DFT results

With r2SCAN+rVV10, we obtain for a wurtzite Al0.67Sc0.33N(0001) film sandwiched between Ti-terminated TiN(111) electrodes under short-circuit conditions (8 cation planes thick, ordered alloy with zigzag chains of the rarer cation, rock-salt TiN strained to fit the film, single domain, with Y in place of all the outermost cations at its top interface, polarized away from the top interface) (remark: not checked against measurements; the electrode is strained by up to 5.6%; carriers spilled into the film in r2SCAN+rVV10, so barriers and fields reflect a pinned band edge, not the interface) a change in the top electron barrier on going from the stoichiometric to the off-stoichiometric interface of -1.49 eV. Calculations on a shorted capacitor of polar (Pca21) Hf0.5Zr0.5O2 (001) between Ta-ended TaN(111) electrodes (8 cation planes thick, ordered alloy, rock-salt TaN strained to fit the film, abrupt single-domain model, polarization counted from cubic fluorite, with 1/2 O added and 1/2 H added for each outermost cation at its top interface, polarized toward the top interface) with r2SCAN+rVV10 (remark: not checked against measurements; an electrode reconstructed; an electrode reconstructed in the reference capacitor) yield a change in the top electron barrier on going from the stoichiometric to the off-stoichiometric interface of -0.53 eV. Calculations on a short-circuited metal-insulator-metal stack (metal: Mo(110), insulator: wurtzite Al0.67Sc0.33N(0001)) (8 cation planes thick, ordered alloy with zigzag chains of the rarer cation, bcc Mo strained to fit the film, abrupt single-domain model, with Sc in place of all the outermost cations at its top interface, polarized toward the top interface) with LDA on r2SCAN+rVV10 geometries (remark: not checked against measurements) yield a change in the top electron barrier on going from the stoichiometric to the off-stoichiometric interface of 0.74 eV. Calculations on the Mo/o-Hf0.5Zr0.5O2/Mo stack in short circuit ((001)-oriented Pca2_1 film, (110)-oriented metal) (8 cation planes thick, ordered alloy, bcc Mo strained to fit the film, abrupt single-domain model, polarization counted from cubic fluorite, with 1/2 O removed and 1/2 F added for each outermost cation at its top interface, polarized toward the top interface) with RPBE on r2SCAN+rVV10 geometries (remark: not checked against measurements) yield a change in the top electron barrier on going from the stoichiometric to the off-stoichiometric interface of 0.13 eV.